Simulation summary

## strontium lead hafnium oxide (SrPbHf₂O₆) [Amm2, no. 38], Nb_Hf, 1 in 6
PBEsol results
total spin moment ms of the cell: 1 μ_B
largest atomic spin magnetic moment: 0.375 μ_B

## SnGe₄O₉ [C2, no. 5], Cuᵢ⁰, 28-atom cell
HLE17 results
total spin moment ms of the cell: 1.003 μ_B
largest atomic spin magnetic moment: 0.151 μ_B

## Na₃AsSe₃ [R3c, no. 161], Sn_As, 1 in 4
mBJ results
total spin moment ms of the cell: 1 μ_B
largest atomic spin magnetic moment: 0.319 μ_B

## CsScCdBr6 [P312], Se substituting for Br, 1 in 18
LDA results
total spin moment ms of the cell: 1 μ_B
largest atomic spin magnetic moment: 0.891 μ_B

## manganese silver tin selenide (Mn₂AgSnSe₄) [I4̄2m, no. 121], Va_Mn⁰, 32-atom cell
HSE06 results
total spin moment ms of the cell: 3.273 μ_B
largest atomic spin magnetic moment: 4.446 μ_B

## wurtzite AlN [P63mc], Li substituting for Al, 1 in 36
LDA results
total spin moment ms of the cell: 2 μ_B
largest atomic spin magnetic moment: 0.309 μ_B

## β-NaFeO2-type MgSiN₂, Pd_Si, 1 in 8
LDA results
total spin moment ms of the cell: 2 μ_B
largest atomic spin magnetic moment: 0.749 μ_B

## magnesium cobalt fluoride (MgCoF₄) [Cmmm, no. 65], O_F (next to 1 Co and 2 Mg), under +1% of biaxial strain in the (001) plane ({001} on the underlying tetragonal axes), 12.5% O
HLE16 results
total spin moment ms of the cell: 7 μ_B
largest atomic spin magnetic moment: 2.830 μ_B